monoclinic Ag2Ca2F7 (C2/m, monoclinic) by r2SCAN shifted to the HSE06 gap => real part of the refractive index at 589 nm with the electric field 22° off the a axis 0.15, refractive index n along [010] at λ = 589 nm 1.31, refractive index (589 nm, 33° from c) 1.47
Nb3Ni5Sb5 (C2) by r2SCAN shifted to the HSE06 gap => refractive index (589 nm, 11° from c) 4.50, refractive index n along [010] at λ = 589 nm 4.74, real part of the refractive index at 589 nm with the electric field 34° off the a axis 4.77